Computed values

Formula  System  Method  Remark  Chemisorption or physisorption energy (negative if bound) [eV]
HCOOH on acac-precovered Mo(110) (2.3 acac/nm²)  1.75 nm² cell, acac: acetylacetonate  optB88-vdW//rev-vdW-DF2  the same calculation in rev-vdW-DF2 missed its lab check on clean surfaces; the layer has a lower arrangement that the search missed  -1.24